Simulation summary

Cu2MoO4 (Fddd) / a fit to the RPA's screening (on r2SCAN's bands) / inverse range of the screening: 1.27 Å⁻¹
Zn2SiS4 (I-42m) / a fit to the RPA's screening (on r2SCAN's bands) / inverse range of the screening: 1.27 Å⁻¹